Simulation summary

Ta2MoN3 (space group P-6m2), neutral Mo vacancy, 24-atom cell, from the pure elements by r2SCAN meta-GGA → formation energy 0.64 eV
Zr3TiSe8 (space group R-3m), sheet, 1 layer by rev-vdW-DF2 → E_vac − E_CBM 5.50 eV
triclinic Hf8C3N3 (space group P-1) by r2SCAN meta-GGA → a-axis length 4.563 angstrom, lattice parameter b 5.626 angstrom, unit-cell parameter c 8.566 angstrom
hexagonal Hf4AuZnN2 (space group P-6m2) by r2SCAN meta-GGA → ΔE_f -1.11 eV atom⁻¹
rhombohedral Ti4CuAl3 (space group R3m) by r2SCAN meta-GGA → ΔE_f -0.12 eV atom⁻¹
monoclinic CuAg3Cd2Si2Te8 (space group C2) by HSE06 hybrid DFT → ΔE_f -0.28 eV atom⁻¹
tetragonal CaPtCuGa2 (space group I-4m2) by PET-OMAD-S (machine-learned potential) → Hill shear modulus 18.65 GPa, Hill-averaged Young's modulus 51.99 GPa, single-crystal elastic constant C11 103.1 GPa, single-crystal elastic constant C12 52.37 GPa, single-crystal elastic constant C13 84.83 GPa, single-crystal elastic constant C33 132.0 GPa
hexagonal NaGeP (space group P63mc) by PET-OMAD-S (machine-learned potential) → ΔE_f -0.30 eV atom⁻¹
tetragonal PtPd2Al (space group I4/mcm) by HSE06 hybrid DFT → calculated band gap E_g 0.00 eV
Hf2RhAu3 (space group P4mm), (110) surface, 9.8 Å film by DFT (PBEsol) → work function φ 4.63 eV
Sc2FePt (space group P4/mmm) by r2SCAN+rVV10 → ΔE_f -0.64 eV atom⁻¹
trigonal NaFeO6I (space group P312), (11-20) slab, 5.0 Å thick film by HSE06 hybrid DFT → largest local spin magnetic moment μ_spin 3.164 μ_B
orthorhombic ordered Mg0.25Zn0.75O (space group Pmc21), N_O center (site 1 of 4), x_N = 12.5% by r2SCAN meta-GGA → total spin magnetic moment of the cell 1 μ_B
tetragonal AuCu2Zn (space group I-4m2), (100) slab, 7.5 Å thick film by HSE06 hybrid DFT → work function φ 4.39 eV
cotunnite hafnium dioxide (space group Pnma), Lu_Hf center, substitution level 1/8 by r2SCAN+rVV10 (remark: doubtful: the moment doesn't fit the electron count, so bands are partly filled on this k-mesh) → calculated widest band gap in the vicinity of the Fermi level 4.040 eV, calculated energy separation between the highest filled and lowest empty states 0.000 eV; vs observed: undoped HfO2 (amorphous): band gap = 5.7 eV (electron energy loss spectroscopy)
triclinic GaAl6P3As4 (space group P-1), V_P⁰ center (site 2 of 2), 28 atoms/cell by HSE06 hybrid DFT → density of states within about 0.4 eV of the Fermi energy 0.155 states/eV per atom
BaZn2Sb2, (100) film, about 13 Å thick (on the ordered crystal's own axes), with Hg for the outermost Zn by DFT (PBEsol) → density of states within about 0.2 eV of the Fermi energy 0.433 states/eV per atom
rhombohedral CoPt3Ni3 (space group R3m) by PET-OMat-S (machine-learned potential) (remark: without LO-TO splitting) → maximum zone-center phonon frequency (no LO-TO splitting) 271 cm-1
monoclinic Ti4Co2Al5 (space group P2/m) by HSEsol → calculated band gap E_g 0.00 eV
cubic SrAuP (space group P213), (001) slab, 6.5 Å thick film by r2SCAN+SOC → E_vac − E_CBM 3.42 eV
tetragonal Mn4NiPd19Ga4 (space group I4/mmm) by r2SCAN meta-GGA → a-axis length 8.006 angstrom, unit-cell parameter c 13.47 angstrom
tetragonal Cu2HgSnS4 (space group I-42m), Si_S center, x_Si = 6.25% by HSE06 hybrid DFT → calculated energy separation between the highest filled and lowest empty states 0.000 eV
MgF2 (space group Pbcn), (010) surface, 8.3 Å film by sX-LDA → E_vac − E_CBM 2.18 eV
tetragonal TaPd2Cu (space group I4/mmm), (100) slab, 7.7 Å thick film by DFT (PBEsol) → work function φ 4.91 eV
tetragonal AlSnS2 (space group I4/mcm), (100) slab, 3.9 Å thick film by HSE06 hybrid DFT (remark: doubtful: it includes the strain energy of another functional's geometry) → surface energy 0.19 J/m²
Pd3Tl2S2 (space group R-3m), neutral S vacancy, 28-atom cell by HSE06 hybrid DFT → density of states within about 0.4 eV of the Fermi energy 0.407 states/eV per atom
orthorhombic Li2Tl (space group Cmcm) by WC → density of states within about 0.4 eV of the Fermi energy 0.291 states/eV per atom
monoclinic SrZnB2O5 (space group C2), Ar_i⁰ center, 27 atoms/cell by DD-r2SCANH → calculated widest band gap in the vicinity of the Fermi level 7.300 eV, calculated energy separation between the highest filled and lowest empty states 7.300 eV
monoclinic ordered Mg0.4Cd0.4Hg0.2S (space group Cm) by HSE06 hybrid DFT → average electron effective mass 0.21 m0
rhombohedral ordered Hf0.75Ti0.25Al2 (space group R3m), Nb_Ti center, substitution level 1/4 by r2SCAN meta-GGA → a-axis length 5.224 angstrom, unit-cell parameter c 25.59 angstrom, mean distance between the dopant and its 16 nearest neighbours 3.089 angstrom, lattice volume change on a per-atom basis -0.052 %
cubic BaAgSi (space group P213), (001) slab, 13.6 Å thick film by r2SCAN meta-GGA → work function φ 3.32 eV
IrPt (space group I41/amd), (001) surface, 11.6 Å film by optPBE-vdW (remark: doubtful: it includes the strain energy of another functional's geometry) → surface energy 2.44 J/m²